First-principles data

[DFT (PBE)] tetragonal Al2CoCu(110) (space group P4/mmm, #123), 6.0 Å film (remark: doubtful: it includes the strain energy of another functional's geometry): E_surf = 1.53 J/m²
[DFT (LDA)] Sc3CoC4 (space group Immm), (100) surface, 5.1 Å film (remark: doubtful: it includes the strain energy of another functional's geometry): E_surf = 2.67 J/m²
[DFT (PBE)] rhombohedral ordered Sr0.5Ca0.5Br2(11-20) (space group R-3m, #166), 5.2 Å film: E_surf = 0.12 J/m²
[LDA (VWN)] hcp Zn(10-10) (space group P6_3/mmc, #194), 13.6 Å film (remark: doubtful: it includes the strain energy of another functional's geometry): E_surf = 1.02 J/m²; vs observed: Zn (P63/mmc): mean surface energy = 0.83 J/m² (at melting point)
[DFT (PBEsol)] tetragonal AlSnN2Br(100) (space group I-4m2, #119), 7.4 Å film: E_surf = 0.72 J/m²
[DFT (PBE)] Si2GeN4 (space group P21/m), (010) surface, 7.5 Å film: E_surf = 2.40 J/m²
[PBE+D3(BJ)] CuPt-ordered In0.5Ga0.5Sb(11-20), 6.8 Å film (remark: doubtful: it includes the strain energy of another functional's geometry): E_surf = 0.57 J/m²
[DFT (PBEsol)] BaH2 (space group Pnma), (010) surface, 10.3 Å film: E_surf = 0.53 J/m²
[DFT (PBE)] tetragonal MnSnGe(100) (space group P4/nmm, #129), 10.8 Å film (remark: not the ground state): E_surf = 0.64 J/m²
[MACE-MPA-0 (machine-learned potential)] tetragonal SrTiO3(100) (space group I4/mcm, #140), 11.1 Å film: E_surf = 0.88 J/m²
[DFT (PBEsol)] orthorhombic ordered Sn0.5Ge0.5O2(100) (space group Cmmm, #65), 9.7 Å film: E_surf = 1.24 J/m²
[DFT (PBE)] cristobalite-type BAsO4(100) (space group I-4, #82), 6.9 Å film: E_surf = 1.56 J/m²
[PET-OMAD-S (machine-learned potential)] rhombohedral Cu2ZrWO6(11-20) (space group R-3, #148), 7.8 Å film: E_surf = 0.98 J/m²
[optB88-vdW] T′-La2CuO4(100) (space group I4/mmm, #139), 7.9 Å film (remark: doubtful: it includes the strain energy of another functional's geometry): E_surf = 1.23 J/m²
[SevenNet-l3i5+D3(BJ) (machine-learned potential)] tetragonal LaSiGeTaO8(100) (space group I-4m2, #119), 10.4 Å film: E_surf = 0.83 J/m²
[rigid-ion Morse (force field)] A-type Sc2O3(0001), 16.7 Å film: E_surf = 0.53 J/m²